crystal & space group & case & expt. & functional & remark & result \\
\hline
GaTe (monolayer, freestanding) with an in-plane pair of adjacent V_Te defects & - & - & - & r²SCAN+rVV10 + spin-orbit coupling & such values missed their lab check & (-/2-) level relative to the valence band maximum 1.68 eV; (-/2-) level's depth below the conduction band minimum 0.03 eV; (-1/-2) charge transition level relative to the vacuum level -3.73 eV \\
wurtzite InN & P6$_3$mc & Co$_{In}$ & - & r²SCAN with HSE06 band edges & an unsure finite-size correction; less sure for a partly filled d or f shell; a charge may not be stable; this method missed its lab check & (2+/+) level relative to the valence band maximum 0.25 eV; (2+/+) level's depth below the conduction band minimum 0.43 eV \\
zinc-blende Si$_{0.5}$Ge$_{0.5}$ & - & H$_{i}$–Ga$_{Si}$ complex, ordered alloy, ground-state structure in each charge state & - & DD-r²SCAN & the pair may not be bound; not checked against measurements & (0/2-) level relative to the valence band maximum 1.01 eV; ∂(ε(0/-2) − E$_{VBM}$)/∂P -21 meV/GPa; shift per unit pressure of the (0/-2) trap depth measured from the conduction band edge, E$_C$ − E$_T$ 4 meV/GPa \\
Se_ads on free-standing monolayer puckered SnSe & - & - & - & r²SCAN+rVV10 & the carrier is lower when delocalised; one charge is never the lowest in HSE06 (negative U); such values missed their lab check & (2+/+) level relative to the valence band maximum -0.23 eV; (2+/+) level's depth below the conduction band minimum 1.62 eV; (+2/+1) charge transition level relative to the vacuum level -4.88 eV; (+/0) level relative to the valence band maximum -0.35 eV; (+/0) level's depth below the conduction band minimum 1.74 eV; (+1/0) charge transition level relative to the vacuum level -5.00 eV \\
diamond cubic Si & Fd$\bar{3}$m & Pt$_{Si}$, total magnetic moment 0 μB for q = 0 and 1 μB for q = -1 & Si (Fd-3m): defect level above the valence band = 0.34 eV (for Pt, acceptor), defect level below the conduction band = 0.25 eV (for Pt, acceptor, deep) & DFT (r2SCAN) & the spin is unsure; this method missed its lab check & (0/-) level relative to the valence band maximum 0.69 eV; (0/-) level's depth below the conduction band minimum 0.08 eV \\
Mg_Sn in free-standing monolayer 1T-SnS$_2$ & - & - & - & rev-vdW-DF2 & such values missed their lab check & (0/2-) level relative to the valence band maximum 1.32 eV; (0/2-) level's depth below the conduction band minimum 0.17 eV; (0/-2) charge transition level relative to the vacuum level -5.63 eV \\
interstitial Cu in amorphous Y$_2$O$_3$ & - & averaged over the lowest-energy site in each cell & - & DD-PBE0 on r²SCAN geometries & not checked against measurements; a learned potential made the glass; charge or spin leaves the guest in some cells & (+/-) level relative to the valence band maximum 4.58 eV \\
ordered Hf$_{0.5}$Zr$_{0.5}$O$_2$ & P2$_1$ & Ti$_{Zr}$, ordered alloy & - & hybrid DFT (HSE06) & less sure for a partly filled d or f shell; the carriers may be the host's own; a charge may not be stable; the host's gap may be too narrow; this method missed its lab check & (2+/0) level relative to the valence band maximum 1.00 eV; (2+/0) level's depth below the conduction band minimum 4.75 eV \\
interstitial Ru in amorphous Ta$_3$N$_5$ & - & averaged over the lowest-energy site in each cell & - & r²SCAN+rVV10 on r²SCAN geometries & not checked against measurements; a learned potential made the glass & (4+/3+) level relative to the valence band maximum 0.35 eV; (3+/2+) level relative to the valence band maximum 0.66 eV \\
4H-SiC & - & Mo$_{Si}$, k configuration on the Si sublattice, M(q = +2) = 0 μ_B, M(q = +1) = 1 μ_B & - & DFT (r2SCAN) & this method missed its lab check & (2+/+) level relative to the valence band maximum 0.32 eV; (2+/+) level's depth below the conduction band minimum 2.29 eV \\
cristobalite-like GeSe$_2$ & I$\bar{4}$2d & Zr$_{Ge}$ & - & hybrid DFT (HSE06) & less sure for a partly filled d or f shell; the host's gap may be too narrow & (0/2-) level relative to the valence band maximum 1.83 eV; (0/2-) level's depth below the conduction band minimum 0.65 eV \\
Li atom at an interstitial site inside a suspended 2H-MoSe$_2$ monolayer & - & - & - & r²SCAN+rVV10 & the same atoms are lower as another defect; such values missed their lab check & (0/-) level relative to the valence band maximum 1.32 eV; (0/-) level's depth below the conduction band minimum 0.25 eV; (0/-1) charge transition level relative to the vacuum level -4.26 eV; (-/2-) level relative to the valence band maximum 2.12 eV; (-/2-) level's depth below the conduction band minimum -0.55 eV; (-1/-2) charge transition level relative to the vacuum level -3.46 eV \\
B atom at an interstitial site inside a suspended 2H-MoTe$_2$ monolayer & - & - & - & r²SCAN+rVV10 + spin-orbit coupling & such values missed their lab check & (+/0) level relative to the valence band maximum 0.36 eV; (+/0) level's depth below the conduction band minimum 0.68 eV; (+1/0) charge transition level relative to the vacuum level -4.59 eV; (0/-) level relative to the valence band maximum 0.80 eV; (0/-) level's depth below the conduction band minimum 0.23 eV; (0/-1) charge transition level relative to the vacuum level -4.14 eV \\
HfO$_2$ & Pca2$_1$ & H$_{i}$–C$_{O}$ complex, lowest-energy configuration for each charge state & - & hybrid DFT (HSE06) & its two charges lie on unlike sites or axes; not checked against measurements & (+/-) level relative to the valence band maximum 2.94 eV; ∂(ε(+1/-1) − E$_{VBM}$)/∂P 3 meV/GPa; shift per unit pressure of the (+1/-1) trap depth measured from the conduction band edge, E$_C$ − E$_T$ 6 meV/GPa \\
interstitial oxygen in amorphous gallium zinc oxide (Ga:Zn = 5:1) & - & at a site where it rests at charge 0 as a peroxide ion, with O bonded to Ga at 1.82 Å, and O bonded to Zn at 1.92 Å, Ga at 1.92 Å & - & DFT (r2SCAN) & a learned potential made the glass; not checked against measurements, and a related check on crystals missed; one site in one model & (0/2-) level relative to the valence band maximum 0.71 eV \\
monolayer penta-PdS$_2$ (free-standing) containing O_S & - & - & - & dielectric-dependent range-separated hybrid r²SCAN & such values missed their lab check & (+/0) level relative to the valence band maximum 0.18 eV; (+/0) level's depth below the conduction band minimum 2.57 eV; (+1/0) charge transition level relative to the vacuum level -6.35 eV \\
2H-MoS2 & P63/mmc & B on Mo's site & - & G₀W₀@r²SCAN + r²SCAN+rVV10 relaxation energies & not converged with the cell's size; not checked against measurements & (-/2-) level relative to the valence band maximum 1.06 eV \\
ordered InAs$_{0.25}$P$_{0.75}$ & P$\bar{4}$3m & B$_{P}$, ordered alloy & - & DD-RSH-CAM & not converged with the cell's size & (0/-) level relative to the valence band maximum 0.22 eV; (0/-) level's depth below the conduction band minimum 0.96 eV \\
Al$_7$BN$_8$ & Cm & Ti$_{Al}$, ordered-alloy cell, site 4b, N coordination number 4, mean interatomic distance to these N atoms 1.90 Å & - & DD-RSH-CAM & less sure for a partly filled d or f shell; a charge may not be stable; the carriers may be the host's own; this method missed its lab check & (2-/4-) level relative to the valence band maximum 5.78 eV; (2-/4-) level's depth below the conduction band minimum 0.13 eV \\
O at an interstitial site in low-density amorphous InGaZnO$_4$, ρ = 5.24 g cm⁻³ & - & site with a peroxide configuration at q = 0, O–Ga = 1.93 Å and O–In = 2.28 Å on one O, O–Zn = 1.96 Å and O–In = 2.22 Å on the other & - & hybrid DFT (HSE06) & a learned potential made the glass; not checked against measurements, and a related check on crystals missed; one site in one model & (0/2-) level relative to the valence band maximum 1.54 eV \\
CuAu-ordered GaAlAs2 & P-4m2 & interstitial Cu, an ordered alloy & - & hybrid DFT (HSE06) & a lower state may be missing; a less sure level; may be too deep; less sure for a partly filled d or f shell; this method missed its lab check & (+/0) level relative to the valence band maximum 1.67 eV; (+/0) level's depth below the conduction band minimum 0.17 eV \\
BN & F-43m & W on B's site & - & DD-RSH-CAM & spin-orbit coupling matters here, and is left out; less sure for a partly filled d or f shell & (3+/2+) level relative to the valence band maximum 0.36 eV; (3+/2+) level's depth below the conduction band minimum 6.18 eV; (2+/+) level relative to the valence band maximum 1.54 eV; (2+/+) level's depth below the conduction band minimum 5.00 eV; (+/0) level relative to the valence band maximum 4.70 eV; (+/0) level's depth below the conduction band minimum 1.84 eV \\
adatom of Ni on free-standing pentagonal monolayer PdSe$_2$ & - & - & - & hybrid DFT (HSE06) & the carrier is lower when delocalised; such values missed their lab check & (+/0) level relative to the valence band maximum -0.40 eV; (+/0) level's depth below the conduction band minimum 2.61 eV; (+1/0) charge transition level relative to the vacuum level -6.37 eV \\
wurtzite AlN & - & Hg$_{Al}$, lowest-energy configuration for each charge state & - & hybrid DFT (HSE06) & not checked against measurements & (0/-) level relative to the valence band maximum 1.23 eV; ∂(ε(0/-1) − E$_{VBM}$)/∂P 4 meV/GPa; shift per unit pressure of the (0/-1) trap depth measured from the conduction band edge, E$_C$ − E$_T$ 40 meV/GPa \\
orthorhombic Ta$_3$N$_5$ & - & Cr$_{Ta}$, 8f position, CN = 6 (N), average neighbour distance 2.09 Å & - & DD-RSH-CAM & less sure for a partly filled d or f shell; this method missed its lab check & (+/0) level relative to the valence band maximum 0.19 eV; (+/0) level's depth below the conduction band minimum 2.11 eV \\
tetragonal BaTiO3 & P4mm & Mg on Ba's site & - & hybrid DFT (HSE06) & the perfect host is probably unstable at 0 K; the carriers may be the host's own; a charge may not be stable; the host's gap is unsure & (4+/2+) level relative to the valence band maximum 0.42 eV; (4+/2+) level's depth below the conduction band minimum 2.95 eV; (2+/0) level relative to the valence band maximum 0.65 eV; (2+/0) level's depth below the conduction band minimum 2.71 eV \\
hexagonal La$_2$O$_3$ & P$\bar{3}$m1 & Pb$_{La}$ & - & hybrid DFT (HSE06) & spin-orbit coupling matters here, and is left out; r2SCAN misplaces the host's 4f levels; the host's gap may be too narrow; this method missed its lab check & (+/-) level relative to the valence band maximum 1.77 eV; (+/-) level's depth below the conduction band minimum 3.51 eV \\
rhombohedral Bi2Te3 & R-3m & interstitial Cu & - & DD-RSH-CAM + a hydrogenic model with r²SCAN's band mass & a lower state may be missing; spin-orbit coupling matters here, and is left out; less sure for a partly filled d or f shell; this method missed its lab check & (+/0) level relative to the valence band maximum 0.70 eV; (+/0) level's depth below the conduction band minimum 0.00 eV \\
YAG (Y$_3$Al$_5$O$_{12}$) & - & C$_{Y}$ & - & r²SCAN with HSE06 band edges & the host's gap may be too narrow; this method missed its lab check & (+/0) level relative to the valence band maximum 3.35 eV; (+/0) level's depth below the conduction band minimum 2.90 eV; (0/-) level relative to the valence band maximum 4.11 eV; (0/-) level's depth below the conduction band minimum 2.14 eV; (-/2-) level relative to the valence band maximum 4.87 eV; (-/2-) level's depth below the conduction band minimum 1.38 eV \\
cubic AlAs & - & Au$_{Al}$ & - & G₀W₀@r²SCAN + r²SCAN relaxation energies & spin-orbit coupling matters here, and is left out; less sure for a partly filled d or f shell; not converged with the cell's size; not checked against measurements & (-/2-) level relative to the valence band maximum 1.54 eV \\
added La atom in hydrogenated amorphous silicon carbide with 42% H (SiC:H) & - & averaged over the lowest-energy site in each cell & - & PBEsol on r²SCAN geometries & not checked against measurements; the glass is a bond-switching model & (3+/+) level relative to the valence band maximum 0.17 eV \\
quartz (SiO$_2$) & P3$_2$21 & Li$_{Si}$ & - & hybrid DFT (HSE06) & not converged with the cell's size; the host's gap may be too narrow & (3+/2+) level relative to the valence band maximum 1.62 eV; (3+/2+) level's depth below the conduction band minimum 6.20 eV \\